[DFT (r2SCAN)] Al5RhRu4 (P4/mmm): interband ε2 (3 eV) = 10, interband ε2 (5 eV) = 5.6
[DFT (r2SCAN)] MnPt2Zn6 (C2/m): formation energy = -0.36 eV per atom